First-principles data

a free-standing (100) film of 6 cation layers cut from θ (C2/m) Al2O3, indexed on a 11.8 × 2.9 × 5.6 Å cell, 2×1 cell, with 2 H2O taken up on each face per 33 Å² cell; PBEsol on r2SCAN+rVV10 geometries (remark: the same calculation in r2SCAN+rVV10 missed its lab check); surface formation energy (mean of both faces, relative to the crystal and free H2O at 0 K) -0.02 J/m^2; E_ads per H2O on the clean slab (negative if exothermic) -0.765 eV
freestanding (001)-oriented HfO2 thin film 6 cation layers thick, cut from the ferroelectric orthorhombic Pca2_1 phase, polar axis along c, 1×2 supercell, 1 O²⁻ transferred from the negative to the positive surface per 52 Å²; PBEsol on r2SCAN+rVV10 geometries (remark: not checked against measurements); surface formation energy (mean of both faces) 1.93 J/m^2; E − E(bulk monoclinic P21/c) 585.7 meV per cation; energy of the uncleaved crystal above the bulk monoclinic phase (space group P21/c) 60.0 meV per cation; E_vac at the face with positive polarisation charge referenced to E_vac at the face with negative polarisation charge -0.48 eV
freestanding (100)-oriented antipolar Pbca ZrO2 thin film with a thickness of 6 cation layers, indexed with a = 10.1 Å, b = 5.3 Å, c = 5.1 Å, no adsorbates; HSE06 on r2SCAN+rVV10 geometries (remark: not checked against measurements); surface formation energy (mean of both faces) 1.75 J/m^2; E − E(bulk monoclinic P21/c) 542.8 meV per cation; energy of the uncleaved crystal above the bulk monoclinic phase (space group P21/c) 55.1 meV per cation; abs(E_vac(top face) − E_vac(bottom face)) 0.00 eV
free-standing (-101) slab of monoclinic (P21/c) Hf0.5Zr0.5O2 with 6 cation layers, interleaved Hf and Zr atomic planes, adsorbate-free; HSE06 on r2SCAN+rVV10 geometries (remark: not checked against measurements); surface formation energy (mean of both faces) 1.36 J/m^2; E − E(bulk monoclinic P21/c) 496.7 meV per cation; abs(E_vac(top face) − E_vac(bottom face)) 0.00 eV
freestanding (110)-oriented rutile TiO2 (P42/mnm) film 4 cation layers thick, 2 by 1 cell, each surface having taken up 2 H2O for every 38 Å²; LDA on r2SCAN+rVV10 geometries (remark: the same calculation in r2SCAN+rVV10 missed its lab check); surface formation energy (mean of both faces, relative to the crystal and free H2O at 0 K) -0.39 J/m^2; E_ads per H2O on the clean slab (negative if exothermic) -1.385 eV
zirconium trialuminide (101) (space group I4/mmm, No. 139), outer planes as cut: Zr/Al/Zr/Al at depths of 0.0/0.5/0.9/1.4 Å, axes: 4.0 × 4.0 × 17.3 Å; r2SCAN+rVV10//rev-vdW-DF2 (remark: not checked against measurements); surface formation energy (at mid-range chemical potentials) 2.54 J/m^2
titanium monosilicide (010) (space group Pnma, No. 62), axes: 6.5 × 3.6 × 5.0 Å; RPBE//rev-vdW-DF2 (remark: not checked against measurements); surface formation energy 1.74 J/m^2